Task: estimate the r2SCAN+rVV10 on rev-vdW-DF2 geometries result for an ordered monolayer of the thiol C10H5F17S (R-SH → RS* + ½ H2, R = 1H,1H,2H,2H-perfluorodecyl) on Ir(111) (clean surface) (2.62 molecules/nm², 1 per cell) (remark: this kind of calculation missed its lab check; such changes were mostly too negative).
Answer: work function difference (coated minus uncoated) -0.56 eV

Q: What does LAK on r2SCAN geometries give for an O atom (bonded to 3 Ga; 3.69 Å from the defect) at interstitial H (charge -1; as H on metal; nearest metals Ga at 1.7 Å, Ga at 2.0 Å, In at 3.1 Å, In at 3.1 Å and In at 3.3 Å) in amorphous In-Ga oxide (In:Ga = 1:1) (remark: such values missed their lab check; a learned potential made the glass; usually not the lowest form at this charge)?
A: The electric quadrupole coupling constant C_Q of the O-17 nucleus is 4.71 MHz.

Q: What does RPBE//r2SCAN+rVV10 give for bare Rh(100) following nitrogen adsorption, 7.0 × 10¹⁴ cm⁻² N added (cell area 1.15 nm²) (remark: r2SCAN+rVV10 missed its lab check on level shifts; r2SCAN+rVV10's magnetism here may be an artefact)?
A: The electronic work function is 5.15 eV and the work function change relative to the unmodified surface is 0.23 eV.

Q: What does PBEsol ΔSCF on r2SCAN+rVV10 geometries give for a Si atom (in H5O3Si2; bonded to H, O and Si, and to O of the surface) of the adsorbed product of the step O-SiH2(SiH3)* + O3 → O-SiH(SiH3)(OOOH)* (earlier: Si3H8 binds at O-H and loses SiH3 as SiH4) on α-cristobalite SiO2(101) slab with single (Q3) silanols at a coverage of 4.9 nm⁻² (coverage 0.61 × 10¹⁴ cm⁻²) (remark: not checked against measurements; the product may have lower forms)?
A: The core-level Si 2p3/2 binding-energy shift (relative to Si bonded to 2 H and 2 Si in gaseous Si3H8) is 0.96 eV.

Task: estimate the DD-PBE0 on r2SCAN geometries result for a single Y impurity in organosilicate low-k glass (SiCOH) with one methyl group for each three Si (ground-state site in each structural model, averaged over models) (remark: not checked against measurements; the glass is a bond-switching model).
Answer: (2+/1+) double donor level above the valence band 4.25 eV and (1+/0) donor level above the valence band 7.14 eV

Q: What does HISS give for nitrogen on the oxygen site in rhombohedral perovskite LAO (spin state with total moment 0 μB for defect charge +3 and 1 μB for defect charge +2, metastable form of the defect at charge +3) (remark: a lower electronic state was found; one charge is never the lowest (negative U); one vibration describes it poorly; from an extrapolated curve; such values missed their lab check)?
A: The Huang–Rhys factor on the q = +2 potential energy surface, starting from the q = +3 structure is 160.

Q: What does r2SCAN+rVV10 give for the reaction Si-H + H2 → Si-H + H2 of one molecule with one Si-H bond in Si52N56H16 supercell representing Si-rich amorphous SiN:H with 13 at% H (at one 1.48 Å bond picked for a low product, with the attacked Si bonded to 2 H and 2 N, and the leaving H to 1 Si, at the transition state) (remark: the glass is a bond-switching model; other bonds change too)?
A: The Bader charge on the attacked Si atom is 2.96 e, the atoms-in-molecules (AIM) net charge of the leaving hydrogen is -0.44 e, the Bader charge of the molecule's attacking hydrogen is -0.39 e and the net Bader charge on the transferring H is 0.06 e.

Q: What does HSE06 on r2SCAN geometries give for an O atom (bonded to 1 In, 2 Ga and 1 Zn at 1.95 to 2.18 Å) in amorphous indium gallium zinc oxide with an atomic ratio of In:Ga:Zn = 3:2:1 (defect-free, melt-quenched sample 3) (remark: such values missed their lab check; a learned potential made the glass)?
A: The electric quadrupole coupling constant C_Q of the O-17 nucleus is -3.42 MHz.

Q: What does r²SCAN give for an O atom (bonded to 3 Ga; 2.95 Å from the defect) at an O vacancy (charge +2; the missing O was bonded to 2 Ga and 1 Zn; nearest metals Ga at 1.9 Å, Zn at 2.0 Å, Ga at 2.7 Å, Ga at 3.3 Å and Zn at 3.4 Å) in amorphous Ga-Zn oxide (Ga:Zn = 1:1) (remark: not checked against measurements; a learned potential made the glass; without the cell's charged background, about 0.2 eV higher per unit of positive charge; with the core hole its sign may differ)?
A: The initial-state O 1s binding energy relative to the average for oxygen in the defect-free film is 0.89 eV and the change in the atom's initial-state O 1s binding energy on introducing the defect is 0.26 eV.

Q: What does CCSD(T)//ωB97X-D3(BJ) give for the gas-phase dissociative electron attachment e⁻ + SnEtCl3 → SnCl3 + C2H5⁻ (remark: not checked against measurements)?
A: The 0 K thermochemical limit for the reaction is 3.08 eV.

Q: What does optB88-vdW//rev-vdW-DF2 give for the reaction ScCp2Cl* → Sc(cyclo[CCHCHCHCH])CpCl* + H* on Al/Sc-terminated Al3Sc(111) precovered with 3.4 CH3CH(CH2)CH3 per nm² (2.03 nm² cell) (remark: the same calculation in rev-vdW-DF2 missed its lab check on clean surfaces' barriers; it binds differently on the clean surface)?
A: The transition-state energy relative to that on the clean surface, both referenced to the gas phase is 1.70 eV.

Q: What does ωB97M-V/SMD//B3LYP-D4 give for intermediate 2 for H2O2 oxidation of the Ga-P bond of Ga(OH)2(H2O)-PH2 (GaP cluster model) in aqueous solution (6 further explicit waters, etchant at 1 mol/L, multistep oxidation; at this point: with the bond whole and a new group other than water on the metal)?
A: The Ga-P WBO (bond to leaving group) is 0.44, the IAO charge on the central Ga atom is 1.20 e and the net atomic charge of the leaving P from IAO population analysis is 0.23 e.